We ran transition-state theory on PBEsol with r2SCAN+rVV10's prefactor on a single Sn adatom at a close-packed step on vicinal Mo(110) (remark: the same calculation in r2SCAN+rVV10 missed its lab check on barriers) and found that its hop-over (roll-over) step-descent rate per path at 25 °C is 0.0066 s⁻¹, its hop-over (roll-over) step-descent rate per path at 100 °C is 5.3 s⁻¹, its hop-over (roll-over) step-descent rate per path at 250 °C is 11000 s⁻¹ and its hop-over (roll-over) step-descent rate per path at 400 °C is 750000 s⁻¹.
We ran LAK ΔSCF on r2SCAN geometries on an O atom (of a hydroxyl; neighbours Ga at 1.89 Å (which has 4 O), Ga at 2.14 Å (5 O); H at 0.979 Å; 0.98 Å from the defect) at interstitial H (charge +1; as a hydroxyl; nearest metals Ga at 2.3 Å, Ga at 2.6 Å, Ga at 2.7 Å, Ga at 3.1 Å and Ga at 3.3 Å) in amorphous Ga-Zn mixed oxide with a molar Ga-to-Zn ratio of 2:1 (remark: a learned potential made the glass; includes a lasting rearrangement of the glass; without the cell's charged background, about 0.2 eV higher per unit of positive charge) and found that its ΔEB(O 1s) with respect to the pristine-film O average is 1.35 eV.
When the removal of one surface atom as AlBr(g) on initially bare Al(100), after adsorbing 12.6 Br per nm² (1.27 nm² cell) is calculated with rev-vdW-DF2//r2SCAN+rVV10 (remark: not checked against measurements; a rebuilt layer, which a real surface needn't reach; an upper bound), the lowest-energy removal cost among the sites examined, any ligands taken off the surface is 1.29 eV.
When RuF₅(ads) → RuF₄(ads) + F(ads) on Ru(0001) at an O precoverage of 9.8 nm⁻² (1.02 nm² cell) is calculated with r2SCAN+rVV10//rev-vdW-DF2 (remark: the same calculation in rev-vdW-DF2 missed its lab check on clean surfaces' barriers), the activation barrier relative to the adsorbed reactant is 0.92 eV and the Ea,app (from the gas-phase reactant) is -1.69 eV.